DFT results

r2SCAN meta-GGA run on orthorhombic AgSe₃SrY (Cmcm) finished: d_max from Y to its first coordination shell = 2.945 Å
r2SCAN meta-GGA run on orthorhombic Ge₃Y (Cmcm), at a pressure of 2 GPa finished: d_max from Y to its first coordination shell = 3.227 Å, relative volume variation = -2.345 %
r2SCAN meta-GGA run on orthorhombic AlGeO₅Y (Pbam), (010) biaxial strain, ε = +1.5% finished: d_max from Y to its first coordination shell = 2.547 Å, (010) out-of-plane strain = -0.992 %
r2SCAN meta-GGA run on orthorhombic La₂Mn₄Sn₄Y (Immm), at a pressure of 6 GPa (remark: not the ground state) finished: d_max from Y to its first coordination shell = 3.167 Å, relative volume variation = -7.726 %
r2SCAN meta-GGA run on monoclinic Te₃Y₈ (C2/m), (100) biaxial strain, ε = -1% finished: d_max from Y to its first coordination shell = 4.192 Å, (100) out-of-plane strain = 0.709 %
r2SCAN meta-GGA run on La7YO12 (Pm), at 12 GPa finished: d_max from Y to its first coordination shell = 2.535 Å, relative volume variation = -8.023 %
r2SCAN meta-GGA run on orthorhombic BiGeSe₂Y₄ (Imma) finished: d_max from Y to its first coordination shell = 3.077 Å
r2SCAN meta-GGA run on orthorhombic IrY₃ (Cmcm), at a pressure of 8 GPa finished: d_max from Y to its first coordination shell = 2.842 Å, relative volume variation = -10.62 %
r2SCAN meta-GGA run on monoclinic CFe₂Ge₂HfY (Cm), at a pressure of 5 GPa finished: d_max from Y to its first coordination shell = 2.551 Å, relative volume variation = -2.994 %
r2SCAN meta-GGA run on monoclinic La₃O₆Sc₂Y (C2/m), -0.5% [001] uniaxial strain finished: d_max from Y to its first coordination shell = 2.138 Å, mean strain normal to the load axis = 0.183 %
r2SCAN meta-GGA run on Y6C2N (C2/m), +3% biaxial strain in the (010) plane finished: d_max from Y to its first coordination shell = 2.590 Å, (010) out-of-plane strain = -1.163 %
r2SCAN meta-GGA run on monoclinic AlPt₆Y₂ (C2/m), (001) biaxial strain, ε = +1.5% finished: d_max from Y to its first coordination shell = 3.673 Å, (001) out-of-plane strain = -1.591 %
r2SCAN meta-GGA run on monoclinic In₄O₉Y₂ (Cm), (001) biaxial strain, ε = +1% finished: d_max from Y to its first coordination shell = 2.527 Å, (001) out-of-plane strain = -0.738 %
HSE06 hybrid DFT run on monoclinic C₃N₆Y₂ (C2/m), +1% [010] uniaxial strain finished: d_max from Y to its first coordination shell = 2.499 Å, mean strain normal to the load axis = -0.219 %
r2SCAN meta-GGA run on orthorhombic CdCu₃Mg₂Y₃ (Amm2), (001) biaxial strain, ε = -0.75% finished: d_max from Y to its first coordination shell = 3.358 Å, (001) out-of-plane strain = 0.735 %
r2SCAN meta-GGA run on orthorhombic Sn₂Y (Cmcm), (001) biaxial strain, ε = +2.4% finished: d_max from Y to its first coordination shell = 3.550 Å, (001) out-of-plane strain = -1.717 %